tetragonal Ti₄MoCu₃ in P4/mmm, no. 123 / r²SCAN / net spin moment 0.29 μB per atom